compound & system & functional & remark & result \\
\hline
SiO$_{2}$(101) (α-cristobalite, single SiOH: 4.9 nm⁻²) & N atom (in C8H21HfN2; bonded to 2 C and Hf; one of 2 alike) of the adsorbed product of the step O-Hf(NEt2)3* → O-HfH(NEt2)2* + EtN=CHMe (earlier: Hf(NEt2)4 binds at O-H and loses NEt2 as HNEt2), surface coverage 0.61 nm⁻² & r²SCAN+rVV10 & the product may have lower forms & bond length N-C 1.46 Å; bond length N-Hf 2.01 Å; height above the adsorbate-free surface's top heavy atom 2.6 Å \\
amorphous Al$_{2}$O$_{3}$ with a surface OH density of 7.2 nm⁻² & N atom (in C10H31N5Ta; bonded to 2 C and Ta; one of 4 alike) of reacted Ta(NMe2)5 (turned into C10H31N5Ta (with H from the slab, on O)), surface coverage 0.45 nm⁻² & r²SCAN+rVV10 & one small patch, and a learned potential made the glass; the surface is metastable, as it has a lower form; other products may be lower & bond length N-C 1.45 Å; bond length N-Ta 2.02 Å; height above the adsorbate-free surface's top heavy atom 1.6 Å \\